Calculated properties

- otherwise uncovered (110) surface of InSb, reaction H* + H* → H2(g) (recombinative desorption) at two bonded surface atoms (In-H and Sb-H), lateral cell area of 1.80 nm²: ωB97M-V//r2SCAN+rVV10 (remark: not checked against measurements) energy change of reaction, final state = separated products -0.18 eV, ΔE_rxn (adsorbed products, before desorption) -0.28 eV, desorption energy of the gas-phase product 0.10 eV
- hydroxylated monoclinic HfO2(-111) surface (2.3 terminal OH/nm², 2.3 bridging OH/nm²), C atom (in C11H19O2; bonded to 4 C; one of 2 alike) of reacted 2,2,6,6-tetramethyl-3,5-heptanedione (enol) (split into C11H19O2 (on Hf) and H (on O)), 0.57 nm⁻² coverage: PBEsol ΔSCF on r2SCAN+rVV10 geometries (remark: not checked against measurements; other products may be lower) core-level C 1s binding-energy shift (relative to C bonded to 4 C in gaseous Hthd, a mean over 2 such atoms) -0.35 eV
- the reaction TiCpCl2* → TiCl2* + (Cp)* on Si/Ti-terminated Ti5Si3(0001): r2SCAN+rVV10//rev-vdW-DF2 (remark: the same calculation in rev-vdW-DF2 missed its lab check; run without spin, with rev-vdW-DF2's change with spin added; the program warned about an electronic state; an adsorbate's ring lies on the surface, and has nearly left its metal) E_TS − E_IS, with the adsorbed reactant as initial state 0.69 eV
- NbAl3 in I4/mmm, K migration by the vacancy mechanism, on Al's site, paired with a vacancy of Al: optB86b-vdW on r2SCAN geometries (remark: not checked against measurements; an upper bound; activation energies built on it missed their lab check) migration barrier within the (001) plane 1.77 eV, upper bound on the migration barrier for three-dimensional diffusion 2.30 eV, peak energy of the highest impurity–vacancy exchange step, measured from the most strongly bound impurity–vacancy pair 1.10 eV
- amorphous Ta3N5, one H2 molecule, at one cell's bottleneck, in a ring of 4 Ta and 4 N atoms, centred 1.9 Å from the nearest atom of the undisturbed glass, closest contact H to N 1.90 Å: rev-vdW-DF2 on r2SCAN+rVV10 geometries (remark: not checked against measurements; a learned potential made the glass; bonds of the glass change; for the intact gas, which may also react with the glass) activation energy of permeability (peak of the lowest-barrier path across the glass, gas-phase reference) 1.56 eV, migration barrier from the lowest-energy site to the highest saddle point on the most favorable path through the glass 1.63 eV
- Si3H8 adsorbed on a silicon-terminated C54 TiSi2(111) surface already carrying 3.7 N(CH3)2 per square nanometer, lateral cell area: 1.36 nm²: RPBE//rev-vdW-DF2 (remark: the same calculation in rev-vdW-DF2 missed its lab check on clean surfaces; an adsorbed state may be short-lived; it may split as it lands) surface binding energy of the adsorbate, E_b (negative if bound) 0.25 eV
- pristine GaAs (110) facet, surface Ga atom (bonded to 3 As, and to Si of the adsorbate; 0.2 Å below the adsorbate-free surface's top heavy atom) beside the adsorbed product of the step Si2Cl6 → SiCl3* + SiCl3* (SiCl3 = trichlorosilyl), 0.74 nm⁻² coverage: HSE06 ΔSCF on r2SCAN+rVV10 geometries (remark: its lab check passed, but had no case like this; its calibration, in a metal, may not carry over; the product may have lower forms) binding energy E_b of the gallium 2p3/2 level with respect to the vacuum level of the surface without adsorbates (calibrated to one measured line) 1121.89 eV
- NH2/H-terminated AlN(10-10) (one NH2 on each top-layer Al, one H on each top-layer N), N atom (in H7N3Ta; bonded to 2 H and Ta; one of 2 alike) of the adsorbed product of the step N-H* + N-Ta(NH2)4* → (N)2Ta(NH2)3* + NH3 (earlier: TaCl5 binds at N-H and loses Cl as HCl, then NH3 replaces the grafted group's Cl with NH2, releasing HCl (four times)), 1.08 nm⁻² coverage: PBEsol ΔSCF on r2SCAN+rVV10 geometries (remark: not checked against measurements; one NH2 had gained or lost an atom beforehand, which the equation doesn't show; the product may have lower forms) ΔBE(N 1s) vs. gas-phase NH3 (reference N bonded to 3 H) -3.18 eV